DFT results

| compound | system | method | remark | thermochemical threshold energy at 0 K [eV] |
|---|---|---|---|---|
| the gas-phase dissociative ionization e⁻ + AsF → As + F⁺ + 2 e⁻ | - | r²SCAN-D4//ωB97X-D3(BJ) | not checked against measurements | 21.81 |
| dissociative ionization of gas-phase SeHCl by electron impact to give SeCl⁺ + H + 2e⁻ | - | B2GP-PLYP-D3(BJ)//ωB97X-D3(BJ) | not checked against measurements | 12.18 |
| the gas-phase dissociative ionization e⁻ + AlMe2(Me-amd) → AlMe2 + Me-amd⁺ (rearranged) + 2 e⁻ | Me-amd: N,N'-dimethylacetamidinato | ωB97M-V//ωB97X-D3(BJ) | not checked against measurements | 13.39 |
| gas-phase dissociative electron attachment e⁻ + SnH3(OSiMe3) → SnH2(OSiMe3)⁻ + H | - | r²SCAN-D4//ωB97X-D3(BJ) | not checked against measurements | 0.75 |
| the gas-phase ion-pair formation e⁻ + HfClBr3 → HfClBr2⁺ + Br⁻ + e⁻ | - | PBE0-D3(BJ)//ωB97X-D3(BJ) | not checked against measurements | 8.86 |
| gas-phase dissociative ionization e⁻ + MoO(acac) → Mo(acac)⁺ + O + 2 e⁻ | acac: acetylacetonato | B2GP-PLYP-D3(BJ)//ωB97X-D3(BJ) | not checked against measurements; a ground state's spin is unsure | 12.74 |
| ionizing collision of an electron with a free TiBr$_{4}$ molecule producing TiBr$_{3}$ + Br⁺ + 2e | - | PBE0-D3(BJ)//ωB97X-D3(BJ) | not checked against measurements | 14.90 |
| dissociative ionization of gas-phase NiFCl by electron impact to give NiCl⁺ + F + 2e⁻ | - | PBE0-D3(BJ)//ωB97X-D3(BJ) | not checked against measurements | 13.73 |